Relaxed structures from a DFT study of an ordered monolayer of the phosphonic acid C8H19O3P (R-PO(OH)2 → RPO3H* + ½ H2, R = octyl) on bare Mo(110)

They can include metastable forms, forms that only their symmetry keeps from distorting, and reference structures, such as a clean host or a free molecule. Many lattices were held, and may come from another functional. Learned potentials proposed many of the starting structures, and made any amorphous part.

A slab (16 C, 36 H, 28 Mo, 6 O and 2 P atoms), relaxed in rev-vdW-DF2 with the first 14 atoms held:
88
Lattice="4.538 10.2683 0 -3.6304 2.5671 0 0 0 42" pbc="T T F"
Mo -1.815 1.284 1
Mo -2.723 3.851 1
Mo 0 3.851 1
Mo -0.908 6.418 1
Mo 1.815 6.418 1
Mo 0.908 8.985 1
Mo 3.63 8.985 1
Mo 0 0 3.223
Mo -0.908 2.567 3.223
Mo -1.815 5.134 3.223
Mo 0.908 5.134 3.223
Mo 0 7.701 3.223
Mo 2.723 7.701 3.223
Mo 1.815 10.268 3.223
Mo -0.899 6.416 5.414
Mo -1.811 1.289 5.472
Mo -2.734 3.852 5.479
Mo -0.009 3.851 5.468
Mo 1.822 6.408 5.464
Mo 0.91 8.981 5.469
Mo 3.619 8.98 5.452
Mo 0.908 5.148 7.536
Mo -0.03 0.022 7.572
Mo -1.798 5.152 7.571
Mo 2.753 7.738 7.623
Mo 1.819 10.231 7.62
Mo 0.027 7.659 7.656
Mo -0.909 2.598 7.76
O 0.64 2.598 9.485
O 0.245 10.284 9.533
O -2.455 2.625 9.597
O 0.306 7.74 9.885
P -2.843 3.912 10.381
H 1.438 6.96 10.55
P 0.021 9.116 10.531
H -1.37 1.417 10.562
O -0.601 1.126 11.135
H -0.657 4.273 11.084
O 2.195 6.563 11.129
H 2.132 9.402 11.511
C -1.611 4.227 11.644
H -1.943 6.369 11.762
C 1.112 9.37 11.935
H 0.752 11.509 12.053
H -1.556 3.34 12.299
C -1.825 5.513 12.451
H 1.063 8.474 12.576
C 0.823 10.645 12.739
H 0.275 5.895 12.784
H 0.871 2.868 13.037
H 3.467 7.989 13.231
H 2.882 10.992 13.264
C -0.644 5.776 13.389
H -1.039 7.891 13.649
C 1.91 10.912 13.782
H -3.074 2.76 13.936
H -0.476 4.886 14.028
C -0.838 7.003 14.28
H 1.996 10.04 14.458
H 1.267 7.428 14.571
C 1.677 12.176 14.61
H -0.773 2.397 14.855
H 1.886 4.298 14.901
C 0.361 7.272 15.191
H 0.769 12.057 15.233
C -1.665 2.251 15.498
H -0.02 9.379 15.523
H -2.13 4.354 15.731
H 0.57 6.369 15.794
H -1.426 1.384 16.144
C 0.174 8.469 16.124
C -1.865 3.49 16.371
H 2.284 8.826 16.424
H 0.228 3.995 16.526
H -0.734 8.318 16.74
H -2.732 3.332 17.041
C 1.373 8.707 17.042
C -0.631 3.835 17.205
H 1.07 10.845 17.37
H -1.077 5.953 17.502
H 1.543 7.802 17.653
H -0.36 2.963 17.828
C 1.214 9.922 17.956
C -0.814 5.062 18.097
H 0.34 9.81 18.618
H 2.101 10.064 18.594
H 0.105 5.293 18.659
H -1.623 4.904 18.83

A slab (16 C, 36 H, 28 Mo, 6 O and 2 P atoms), relaxed in rev-vdW-DF2 with the first 14 atoms held:
88
Lattice="4.538 10.2683 0 -3.6304 2.5671 0 0 0 42" pbc="T T F"
Mo -1.815 1.284 1
Mo -2.723 3.851 1
Mo 0 3.851 1
Mo -0.908 6.418 1
Mo 1.815 6.418 1
Mo 0.908 8.985 1
Mo 3.63 8.985 1
Mo 0 0 3.223
Mo -0.908 2.567 3.223
Mo -1.815 5.134 3.223
Mo 0.908 5.134 3.223
Mo 0 7.701 3.223
Mo 2.723 7.701 3.223
Mo 1.815 10.268 3.223
Mo -2.717 3.856 5.426
Mo 1.809 6.411 5.42
Mo 0 3.85 5.476
Mo -0.91 6.421 5.474
Mo 0.918 8.982 5.472
Mo 3.631 8.985 5.475
Mo 2.713 11.552 5.472
Mo 0.031 7.686 7.539
Mo -3.622 2.564 7.577
Mo -0.939 2.58 7.558
Mo 2.724 7.68 7.572
Mo -1.825 5.117 7.655
Mo 0.914 5.157 7.699
Mo 1.821 10.28 7.763
O 3.348 10.244 9.512
O 0.229 10.273 9.598
O 1.082 5.082 9.843
O -1.941 5.161 9.842
H -1.203 4.032 10.437
P 3.431 8.974 10.396
H 1.262 9.057 10.507
P 0.961 3.742 10.57
O -0.552 3.297 10.771
O 2.018 8.739 11.082
H 1.941 11.93 11.253
H 0.11 6.673 11.707
C 0.959 11.78 11.741
H -0.745 8.196 11.989
H -0.379 1.04 12.118
C 1.635 3.88 12.237
H 1.018 10.823 12.29
C -0.641 7.158 12.357
H -1.93 5.417 12.633
C 4.267 10.371 12.693
H 0.875 4.403 12.847
H -1.847 3.044 13.228
H 3.297 10.185 13.188
H 1.94 7.437 13.461
C -2.803 2.828 13.745
C -0.18 7.151 13.818
H 1.059 8.928 13.8
C 1.142 7.864 14.098
H -0.097 6.1 14.162
H 0.307 2.3 14.261
H 1.887 12.131 14.268
H -0.973 7.604 14.446
C 0.544 1.352 14.777
H -1 4.335 15.147
H 0.033 10.676 15.281
H -0.365 1.093 15.353
C 1.542 7.771 15.57
C -1.918 4.142 15.736
H 2.738 9.572 15.65
H 1.643 6.703 15.85
C 2.84 8.5 15.913
H 1.317 3.661 16.139
H 0.723 8.17 16.199
H -1.719 3.212 16.299
C -2.133 5.298 16.712
H -0.031 5.621 17.066
H 1.728 11.324 17.119
H 0.575 2.555 17.3
C 3.228 8.372 17.387
H -0.297 9.868 17.64
H 4.413 10.197 17.563
C -0.955 5.51 17.662
C 0.887 11.68 17.738
H -1.25 7.646 17.986
H 2.398 8.751 18.014
H -0.812 4.599 18.272
C -1.118 6.723 18.576
H 1.164 11.537 18.794
H 1.628 4.052 19.226
H -0.239 6.862 19.224
